compound & space group & case & theory & remark & result \\
\hline
monoclinic Ti$_{2}$Nb$_{4}$Mo$_{8}$AlAg & C2/m, No. 12 & uniaxial [100] strain of -0.8% & r2SCAN & - & lattice constant a 14.82 Å; lattice constant b 4.517 Å; lattice constant c 7.835 Å; density 8.797 g/cm³; mean distance to the nearest neighbour 2.705 Å; shortest distance from Al to its first shell of neighbours 2.728 Å \\
trigonal SrTiV$_{2}$O$_{8}$ & P$\bar{3}$m1, No. 164 & (11$\bar{2}$0) biaxial strain, ε = +2.4% & HSE06 & - & lattice constant a 5.565 Å; lattice constant c 6.891 Å; density 3.353 g/cm³; mean distance to the nearest neighbour 1.791 Å; shortest distance from V to its first shell of neighbours 1.628 Å; longest distance from V to its first shell of neighbours 1.737 Å \\
hexagonal CaFe$_{6}$Ni$_{3}$As$_{5}$ & P6$_{3}$/mmc, No. 194 & - & PBE & - & lattice constant a 6.960 Å; lattice constant c 10.63 Å \\
hexagonal TaMnGe & P$\bar{6}$2m, No. 189 & - & PBEsol & - & lattice constant a 6.417 Å; lattice constant c 3.531 Å; density 12.21 g/cm³; mean distance to the nearest neighbour 2.475 Å \\
tetragonal Mg$_{2}$BeZn$_{2}$Te$_{5}$ & I$\bar{4}$m2, No. 119 & uniaxial [110] strain of -0.8% & HSE06 & doubtful: the cell may not be fully relaxed & lattice constant a 4.310 Å; lattice constant c 31.40 Å; density 4.707 g/cm³; mean distance to the nearest neighbour 2.643 Å; shortest distance from Be to its first shell of neighbours 2.516 Å; longest distance from Be to its first shell of neighbours 2.516 Å \\
trigonal Ni$_{2}$Cu$_{7}$Sn$_{3}$ & P3m1, No. 156 & - & PBEsol & - & lattice constant a 4.230 Å; lattice constant c 10.44 Å; density 9.429 g/cm³; mean distance to the nearest neighbour 2.564 Å \\
PbHgSTe & R3m & at 0.5 GPa & r2SCAN & - & lattice constant a 4.277 Å; lattice constant c 41.29 Å; density 8.644 g/cm³; mean distance to the nearest neighbour 2.962 Å; mean distance from the Hg site to its 6 nearest neighbours 2.992 Å \\
trigonal SnZrMoS$_{6}$ & P3m1, No. 156 & - & r²SCAN+rVV10 & - & lattice constant a 3.541 Å; lattice constant c 17.54 Å; density 4.344 g/cm³; mean distance to the nearest neighbour 2.517 Å \\